Calculated properties

NiSi in Pnma, phosphorus diffusing interstitially, in its stable configuration P displaces Si and occupies its site, along [010], where diffusion is fastest, PH3 and H2 partial pressures of 1 bar each, dilute limit assumed, compound formation neglected | r²SCAN + harmonic transition-state theory (remark: not checked against measurements; the lowest interstitial has a host atom off its site, which may take a high barrier to reach; in the undisturbed crystal it would dissolve less, bind to vacancies much more strongly and perhaps move faster; one saddle of the network is mostly a move of host atoms, with an assumed prefactor; reaching this path from the most stable site may cost more) | log10 P (permeability in atoms/m/s, T = 100 °C) -36.0 | log10 P (permeability in atoms/m/s, T = 400 °C) -9.9 | log10 P (permeability in atoms/m/s, T = 800 °C) 2.4
surface reaction IrF6_ads → IrF5_ads + F_ads on Ir(211) with 3.7 × 10¹⁴ cm⁻² of preadsorbed Al, slab cell with a surface area of 1.09 nm² | r²SCAN+rVV10//rev-vdW-DF2 (remark: the same calculation in rev-vdW-DF2 missed its lab check on clean surfaces' barriers; the surface itself rearranges) | apparent activation energy relative to the gas-phase reactant -6.18 eV
O vacancy holding one H in amorphous In-W oxide (In:W = 14:1), site mean | DFT (r2SCAN) (remark: a learned potential made the glass; not checked against measurements; only 4 of 12 sites gave a value) | insertion energy per H into the vacancy from H2 gas, empty charge state 0, filled charge state +1, EF = CBM (negative means favourable) -0.97 eV
4H-SiC, sulfur substitutional on carbon paired with the nitrogen interstitial (S_C–N_i), h configuration on the C sublattice, M(q = +1) = 0 μ_B, M(q = 0) = 1 μ_B, with the q = 0 state metastable | DD-r²SCAN (remark: one charge is never the lowest (negative U); such values missed their lab check) | E_rel (q = +1, from the q = 0 geometry) 0.73 eV | HR factor, q = +1, starting at the q = 0 geometry 12 | energy of the effective phonon mode at charge +1, 1D configuration coordinate for the +1/0 transition 56 meV | energy of the effective phonon mode at charge 0, 1D configuration coordinate for the +1/0 transition 48 meV | free-to-bound emission linewidth at 0 K (hole capture in charge state 0) 0.52 eV
O vacancy with added F near the interface of SiO2 on Si0.75Ge0.25(110) strained to Si, at a depth of 0.3 Å in amorphous SiO2 from interface 1 | hybrid DFT (HSE06) (remark: one site in one model; this method missed its lab check) | +1/-1 trap level above the Si0.75Ge0.25 valence band edge 0.65 eV
ferroelectric Pca2_1 ZrO2(001) film sandwiched between Ti-terminated TiN(111) electrodes under short-circuit conditions, 8 cation planes thick, rock-salt TiN strained to fit the film, abrupt single-domain model, polarization counted from cubic fluorite, polarized from bottom to top, with one O moved from the film's outermost layer into the electrode at the bottom interface, one per 80 Å², neutral cell | LDA on r²SCAN+rVV10 geometries (remark: the same calculation in r2SCAN+rVV10 missed its lab check; an electrode reconstructed; the defect may be spread over several sites) | ΔE for O transfer (film → electrode) 0.46 eV
GaAl3P4 in P-43m, Te on P's site, an ordered alloy | hybrid DFT (HSE06) (remark: a further charge may be stable; this method missed its lab check) | most positive stable charge 1 e | lowest stable net charge 0.00 e
WC in P-6m2, iridium interstitial (Ir_i) | PBEsol on r²SCAN geometries (remark: not checked against measurements) | Ir defect formation energy (reference: elemental bulk Ir) 11.76 eV
H loss from adsorbed N2H4 to give NH2NH* and H* on Rh(111) after preadsorption of 1.9 C5H5 per nm², slab cell with a surface area of 1.57 nm² | harmonic transition-state theory on RPBE//rev-vdW-DF2 (remark: any barrier to entering the layer is left out) | log10 of the reactive sticking probability at 300 °C, assuming no blocking by the layer -8.9
Mo growth on Mo(110) by thermal ALD with sequential exposures to MoF6 and AlH3(N(CH3)3), doses: 10 Pa for 2 s then 100 Pa for 10 s, with 5 s purges | a mean-field microkinetic model on r²SCAN+rVV10//rev-vdW-DF2 (worse than guessing on published processes) (remark: this model missed its lab check; some by-products' volatility is assumed; saturation is unsure, as dense layers rebuild the surface; no growth of Mo, with solid AlF3 favoured; that may be false, as this functional puts deposition too far uphill; the co-reactant alone keeps depositing its own metal; not yet steady) | net growth per cycle (GPC) of Mo at 200 °C 0.00 atoms/nm²
aqueous cleavage of the Si-O bond of Si(OH)3-OAs(OH)2 (a cluster model of arsenic-doped oxide) by two HF, reactants plus 3 explicit H2O, preformed etchant complex conc. 1 M, associative mechanism | LC-ωPBE-D3(BJ)/SMD//B3LYP-D4 (remark: this method missed its lab check) | Gibbs free energy of the product complex relative to the separated reactants at 25 °C 4.3 kJ mol⁻¹
non-crystalline In–Ga–Zn oxide with [In]:[Ga]:[Zn] = 10:1:1, O atom (of those within 4 Å) whose 1s level changes most at an O vacancy holding one H (charge -1; with two electrons trapped on metals) | HSE06 ΔSCF on r²SCAN geometries (remark: not checked against measurements; a learned potential made the glass; most sites may ionize in a larger cell; some sites aren't minima in HSE06; some sites include a lasting rearrangement of the glass; most sites are probably less stable than at charge +1) | site-to-site variation (1σ) in the O 1s core-level shift across 23 sites 0.37 eV